Calculated properties

When copper(III) oxide [R-3c, no. 167] is calculated with r2SCAN+rVV10, the enthalpy of formation is -0.6 eV per atom.
We ran r²SCAN on PdTi2BaAs4 [P6_3/mmc, no. 194] and found that its enthalpy of formation is -0.7 eV per atom.
We ran r2SCAN+rVV10 on Mo2CoAs3 [Pnma] and found that its enthalpy of formation is -0.2 eV per atom.
When BiZn3 [P3, no. 143] is calculated with r2SCAN+rVV10, the enthalpy of formation is 0.1 eV per atom.
We ran r²SCAN on Fe2P-type Mn2P [P-62m] and found that its enthalpy of formation is -0.5 eV per atom.
We ran r²SCAN on TiGe5 [Cmcm, no. 63] and found that its enthalpy of formation is 0.0 eV per atom.
We ran GGA-PBEsol on Fe3Ge [Pm-3m] and found that its enthalpy of formation is -0.1 eV per atom.
We ran r2SCAN+rVV10 on Ge2S3F2 [P2] and found that its enthalpy of formation is -1.2 eV per atom.
We ran r2SCAN+rVV10 on Si3S4 [I-4m2, no. 119] and found that its enthalpy of formation is -0.6 eV per atom.
We ran r2SCAN+rVV10 on Co5Al2Te3 [P21/m] and found that its enthalpy of formation is -0.1 eV per atom.
When Mn3SrO4 [P2_1, no. 4] is calculated with r2SCAN+U, the enthalpy of formation is -2.2 eV per atom.
When CaMgTe2 [I-42d] is calculated with HSE, the enthalpy of formation is -1.3 eV per atom.
When scandium arsenate [I4_1/a, no. 88] is calculated with r²SCAN, the enthalpy of formation is -2.5 eV per atom.
When Zr2InSiN5 [P2/c, no. 13] is calculated with r²SCAN, the enthalpy of formation is -1.2 eV per atom.
When SnCo8Fe7 [I4/mmm, no. 139] is calculated with r²SCAN, the enthalpy of formation is -0.2 eV per atom.
When Zn2SnO6C [P-1, no. 2] is calculated with r2SCAN+rVV10, the enthalpy of formation is -1.6 eV per atom.